First-principles data

NbW3C4 in Pm-3m was studied in PET-MAD-S 1.6 (machine-learned potential) (remark: doubtful: the cell and its end members may not have kept one structure), where its mixing energy relative to NbC and WC in the Fm-3m structure equals -7.601 meV per atom. Within LAK, NbWC<sub>2</sub> in P4/mmm (remark: doubtful: it includes the strain energy of another functional's geometry) is found to have a mixing energy relative to NbC and WC in the Fm-3m structure of -0.085 meV per atom.